{"formula": "4H-SiC", "sg": "P63mc", "case": "interstitial W, 4H polytype, neutral, 1e20 defects/cm³", "xc": "PBEsol (partly with r2SCAN force constants) + T-matrix and Boltzmann transport", "remark": "the same calculation in r2SCAN missed its lab check; from a small supercell, whose images affect the defect strongly; the force constants are rough", "mode-averaged phonon-defect scattering rate at ν = 2 THz [ns⁻¹]": 5.0, "mode-averaged phonon-defect scattering rate at ν = 3 THz [ns⁻¹]": 43, "mode-averaged phonon-defect scattering rate at ν = 4 THz [ns⁻¹]": 330, "mode-averaged phonon-defect scattering rate at ν = 6 THz [ns⁻¹]": 330, "mode-averaged phonon-defect scattering rate at ν = 8 THz [ns⁻¹]": 190, "mode-averaged phonon-defect scattering rate at ν = 12 THz [ns⁻¹]": 210}